r2SCAN + a Boltzmann size-effect model gives tetragonal pentatungsten trisilicide ((111) single crystal, in-plane transport perpendicular to [10-1], fully diffuse surface scattering (p = 0)) (remark: not checked against measurements; its bulk resistivity comes from a calculation that missed its lab check) an electrical resistivity as a 5 nm thin film at 295 K of 60.7 μΩ cm, an electrical resistivity as a 10 nm thin film at 295 K of 53.1 μΩ cm and an electrical resistivity as a 20 nm thin film at 295 K of 49.4 μΩ cm. transition-state theory on HSE06-D3(BJ)//r2SCAN+rVV10 predicts that tetrakis(dimethylamido)titanium adsorbed on a full inhibitor layer of butanethiol (bound by BuSH + OH* → C4H9S* + H2O; 2.7 per nm²), less one molecule per cell, on amorphous TiO2 with 4.1 OH per nm² (1.46 nm² cell, gas at 10 Pa) (remark: not checked against measurements; one patch of a glass that a learned potential made; with estimated vibrations) has a log10(equilibrium coverage) of the molecularly adsorbed species at 250 °C, as a fraction of sites and with reactions neglected of -1.4. r2SCAN+rVV10 gives Y,Ta-codoped polar orthorhombic HfO$_2$ (Pca2₁) with 6.25% Y and 6.25% Ta on the cation sites ((001) epitaxial film, +2% biaxial strain, alloy modeled by one Hf$_{28}$Y$_2$Ta$_2$O$_{64}$ SQS) a cell volume normalised by the number of cation sites of 34.27 Å³, an average anion off-centring along the polar direction, relative to the fluorite sites of 0.262 Å and an average biaxial film stress σ$_f$ (compressive negative) of 8.4 GPa. ωB97M-V/SMD//B3LYP-D4 with no outer waters predicts that [Ti(C$_4$H$_3$O$_6$)(OH)$_3$(H$_2$O)]²⁻ in aqueous solution (distorted octahedral, singlet, ligand bound by 1 alcohol O and 1 carboxyl O, protonated at alcohol O; ligand, in any protonation state: L-tartrate) has a Wiberg bond order from Ti to the ligand's alcohol O of 0.76, a Wiberg bond order of the Ti–O(carboxyl) bond of 0.38, a minimum titanium–hydroxide Wiberg bond index of 0.81, a max. WBI(Ti–OH) of 0.88 and a Ti–OH2 Wiberg bond index of 0.20. HSE06 ΔSCF on r2SCAN+rVV10 geometries gives a surface O atom (bonded to H and Si, and to In of the adsorbate; donating an H bond to O; 0.1 Å below the adsorbate-free surface's top heavy atom) beside the adsorbed product of the step O-H* + InMe3 → O-InMe2* + CH4 on α-cristobalite SiO$_2$ (101) with silanol number α$_{OH}$ = 4.9 nm⁻² (single silanols) (adsorbate coverage of 0.61 per nm²) (remark: its lab check passed, but had no case like this; the product may have lower forms) an E$_B$(O 1s) (adsorbate-free surface E$_{vac}$ = 0, calibrated to one experimental line) of 539.08 eV and an O 1s binding energy shift relative to the substrate peak of 1.12 eV. r2SCAN-D4//ωB97X-D3(BJ) gives the gas-phase dissociative ionization e⁻ + SnCl(OEt) → SnCl + OEt⁺ (rearranged) + 2 e⁻ (remark: not checked against measurements) a thermochemical reaction threshold ΔE(0 K) of 9.73 eV. ωB97M-V without VV10//ωB97X-D3(BJ) gives gaseous MoCp2F (name: bis(cyclopentadienyl)fluoromolybdenum) a molecular dipole moment of 3.09 D. RPBE predicts that a silicon monovacancy in nickel disilicide (NiSi$_2$) [Fm-3m] (remark: the same calculation in r2SCAN missed its lab check on diffusion in compounds; which defect holds an off-stoichiometry is unsure) has an effective formation energy at 300 °C and exact stoichiometry of 0.66 eV. B2GP-PLYP-D3(BJ)//ωB97X-D3(BJ) gives the gas-phase ion-pair formation e⁻ + TiF2(OH) → TiF(OH)⁺ + F⁻ + e⁻ (remark: not checked against measurements) a thermochemical reaction threshold ΔE(0 K) of 10.27 eV. PBE0-D3(BJ)//ωB97X-D3(BJ) predicts that gaseous C6H5I (name: iodobenzene) (remark: not checked against measurements) has an adiabatic EA of 0.47 eV and a VDE of the anion of 2.09 eV. HSE06 on r2SCAN geometries predicts that an In atom (neighbours O at 2.05, 2.08, 2.08, 2.27 and 2.48 Å; nearest metal In at 3.17 Å; 4.04 Å from the defect) at an O vacancy (charge +1; the missing O was bonded to 2 In and 1 Zn; nearest metals In at 2.0 Å, In at 2.1 Å, Zn at 2.1 Å, Ga at 2.9 Å and Zn at 3.4 Å) in amorphous InGaZnO4 (cooled at 3 K/ps) (remark: not checked against measurements; a learned potential made the glass; this method's Ga and In couplings were 30 to 70% too small in two measured radicals; the isotropic part lacks core polarization; this form is never the stable one in HSE06) has an a$_{iso}$(¹¹⁵In) of 128 MHz, a ¹¹⁵In hyperfine interaction along the principal axis of weakest coupling of 124 MHz, an A$_{mid}$(¹¹⁵In) (hyperfine principal value of intermediate magnitude) of 125 MHz and a principal ¹¹⁵In hyperfine coupling constant of greatest magnitude of 136 MHz. dielectric-dependent range-separated hybrid r2SCAN predicts that Fe-doped 2H-WS$_2$ monolayer (free-standing) with Fe replacing W and a neighbouring adsorbed H atom (remark: a charge is only barely stable; such values missed their lab check) has an ε(−/2−) − E$_v$ of 2.89 eV, an E$_c$ − ε(−/2−) of 0.04 eV and an absolute (-1/-2) transition level (vacuum level = 0) of -3.55 eV.